Cs2TlAlF6 (Fm-3m) was studied in r2SCAN, where its electron band mass equals 2.40 m0.